Calculated properties

Within GGA-PBE, a (001) slab of PtSiS (space group P2_13) (11.7 Å thick layer) is found to have an E_surf of 1.07 J m-2.
A (100) slab of FeCoNi (space group I4mm) (6.1 Å thick layer) was studied in PET-OMat-S (machine-learned potential), where its E_surf equals 2.42 J m-2.
A (010) slab of TaAl (space group Cmmm) (10.5 Å thick layer) was studied in GGA-PBE, where its E_surf equals 2.00 J m-2.
Within PET-MAD-S 1.6 (machine-learned potential), a (11-20) slab of TlAuP2 (space group R3m) (6.1 Å thick layer) is found to have an E_surf of 0.31 J m-2.